Computed values

Formula, Symmetry, Case, Functional, Energy of the cheapest swap of two unlike atoms [eV]
Ag2MgGeS4, I-4, elements: metals, DFT (r2SCAN), 0.36
UPtGa5, P4/mmm, -, DFT (r2SCAN), 1.84
ReMnIr6, P4/mmm, -, DFT (r2SCAN), 0.11
MnCo2Ga3, P4/mmm, -, DFT (r2SCAN), 0.45